Calculated properties

RuCp2 adsorbed on Si(100)-(2×1), with one Cl on each dimer atom, 0.85 intact molecules per nm²
functional: r2SCAN+rVV10
nearest nonbonded approach of adsorbate Ru to surface Cl: 3.92 Å

β-Si3N4 in P63/m, vacancy of N next to a vacancy of Si, charge 0, spin 1/2, on the N site with 3 Si at a mean 1.73 Å, about Cs symmetry, nucleus: Si with 4 N at 1.63 to 1.77 Å, 4.28 Å from the atom with the most spin, mean of 2 alike
functional: HSE06 hybrid DFT
N↑ − N↓ in the atom's Voronoi cell: 0.002 electrons
integrated d spin density inside the atomic PAW sphere: 0.001 electrons

Cu adatom on free-standing O-doped 1H-WS2 monolayer (one upper-face S replaced by O), relaxed adsorption configuration, approached from below
functional: r2SCAN+rVV10
remark: this method missed its lab check
z coordinate relative to the sheet's mid-plane: -2.85 Å

bare W(110), triethylaluminium adsorbed on a full inhibitor layer of aniline (bound by aniline → C6H6N* + ½ H2; 2.0 per nm²), less one molecule per cell,, 1.48 nm² cell
functional: rev-vdW-DF2//r2SCAN+rVV10
remark: not checked against measurements
molecular adsorption energy (negative if bound): -2.17 eV